Calculated properties

Q: What does PBEsol give for the band of the O-H stretch of weakly hydrogen-bonded OH bonded to Ga (one mode per cell) at the reacting site before the step O-H* + O-ZnEt* → (O)2Zn* + C2H6 (earlier: ZnEt2 binds at O-H and loses Et as C2H6) on amorphous InGaZnO4 with 6.9 OH per nm² (1.2 nm² cell) (remark: not checked against measurements; one small patch, and a learned potential made the glass)?
A: The infrared intensity I_⊥ (per cell, field perpendicular to the surface plane) is 0.1 km/mol.

Task: estimate the RPBE//rev-vdW-DF2 result for the reaction Al(CH3CH(CH2)CH3)2(hfac)* → Al(CH3CH(CH2)CH3)2* + hfac* on Al/Cu-terminated η2-CuAl(001) (axes b < c < a) (hfac: hexafluoroacetylacetonate) (remark: this method puts whole depositions too far uphill).
Answer: reaction energy with each species adsorbed separately 0.48 eV

Task: estimate the HISS result for a complex of a silicon vacancy and boron incorporated on the carbon sublattice (VSi–BC) in 4H-SiC (hk configuration, C(h) and Si(k) sites, total magnetic moment 1 μ_B for q = -2 and 0 μ_B for q = -3) (remark: the same atoms are lower as another defect; such barriers missed their lab check, and real ones can be far lower).
Answer: classical electron capture barrier at charge -2 from the configuration coordinate diagram 0.04 eV and Marcus barrier height for electron trapping at the defect with charge -2 0.04 eV

Task: estimate the result of a mean-field microkinetic model on r²SCAN+rVV10//rev-vdW-DF2 (worse than guessing on published processes) for thermal ALD of Ni2Si on Ni-terminated δ-Ni2Si(100) (axes b < a < c) from Ni(dmap)2, then SiH4, then H2 (doses: 10 Pa for 2 s then 100 Pa for 10 s then 100 Pa for 10 s, with 5 s purges, dmap: 1-dimethylamino-2-propoxide) (remark: this model missed its lab check; growth from the precursor alone may be false; the model has no sink for the precursor's carbon, so any that stays limits growth; saturation is unsure, as dense layers rebuild the surface; no growth of Ni2Si; that may be false, as this functional puts deposition too far uphill; not yet steady).
Answer: net GPC (Ni, 100 °C) 0.0059 atoms/nm² and net GPC (Si, 100 °C) 0.012 atoms/nm²